With rVV10, we obtain for ZrSnPtS₆ (space group P3m1, trigonal) (+1.5% shear strain between [1-100] and [0001]) (remark: without LO-TO splitting) an ω_max(Γ) of 339 1/cm. With PET-OMat-S+D3(BJ) (machine-learned potential), we obtain for AlSBr (space group P3m1, trigonal) a heat of formation of -1.26 eV per atom.